Task: estimate the transition-state theory on optB88-vdW//r2SCAN+rVV10 result for the reaction hexyne → C6H9* + H* (by C-H scission; hexyne = 3-hexyne) on pristine Mo(110) (10 Pa gas pressure, 1.12 nm² cell) (remark: r2SCAN+rVV10 missed its lab check on sticking probabilities; assumes that the H is carried off).
Answer: common logarithm of the net per-site reaction rate in s⁻¹ at 150 °C, competition from other reactions ignored 4.5, common logarithm of the net per-site reaction rate in s⁻¹ at 250 °C, competition from other reactions ignored 4.4, common logarithm of the net per-site reaction rate in s⁻¹ at 350 °C, competition from other reactions ignored 4.4 and common logarithm of the net per-site reaction rate in s⁻¹ at 450 °C, competition from other reactions ignored 4.3

Task: estimate the transition-state theory on HSE06-D3(BJ)//r2SCAN+rVV10 result for the reaction N-H* + Hf(NMe2)4 → N-Hf(NMe2)3* + HNMe2 (Hf(NMe2)4 = tetrakis(dimethylamido)hafnium) at a full inhibitor layer of butylamine (bound by BuNH2 → C4H11N*; 1.7 per nm²) on amorphous Si3N4 with 4.3 NH2 and 4.3 NH per nm² (1.16 nm² cell, gas at 10 Pa) (remark: not checked against measurements; its edge-sharing tetrahedra may be unusually reactive; one patch of a glass that a learned potential made; the reference layer relaxed to a lower form; the slab has a lower form; with estimated vibrations).
Answer: common logarithm of the net per-site reaction rate in s⁻¹ at 150 °C, competition from other reactions ignored 2.1, common logarithm of the net per-site reaction rate in s⁻¹ at 250 °C, competition from other reactions ignored 0.3 and common logarithm of the net per-site reaction rate in s⁻¹ at 350 °C, competition from other reactions ignored -0.8

Task: estimate the transition-state theory on HSE06-D3(BJ)//r2SCAN+rVV10 result for the reaction Si-H* + GeH4 → Si-GeH3* + H2 on Si(110) at 1 ML H coverage (one H on every top-layer Si) (10 Pa gas pressure, 1.25 nm² cell) (remark: r2SCAN+rVV10 missed its lab check on sticking probabilities; an upper limit).
Answer: common logarithm of the net per-site reaction rate in s⁻¹ at 150 °C, competition from other reactions ignored -23.8, common logarithm of the net per-site reaction rate in s⁻¹ at 250 °C, competition from other reactions ignored -18.8, common logarithm of the net per-site reaction rate in s⁻¹ at 350 °C, competition from other reactions ignored -15.4 and common logarithm of the net per-site reaction rate in s⁻¹ at 450 °C, competition from other reactions ignored -12.9

Task: estimate the transition-state theory on rev-vdW-DF2//r2SCAN+rVV10 result for the reaction Ru(tmm)(CO)3 → C7H5O3Ru* + H* (by C-H scission; Ru(tmm)(CO)3 = tricarbonyl(trimethylenemethane)ruthenium) at a full inhibitor layer of pyridine (bound by pyridine → pyridine*; 2.5 per nm²) on pristine Ru(0001) (10 Pa gas pressure, 1.57 nm² cell) (remark: not checked against measurements; an unconfirmed saddle; assumes that the H is carried off; the inhibitors move aside, over an unknown barrier; with estimated vibrations).
Answer: common logarithm of the net per-site reaction rate in s⁻¹ at 150 °C, competition from other reactions ignored -10.2, common logarithm of the net per-site reaction rate in s⁻¹ at 250 °C, competition from other reactions ignored -8.5 and common logarithm of the net per-site reaction rate in s⁻¹ at 350 °C, competition from other reactions ignored -7.3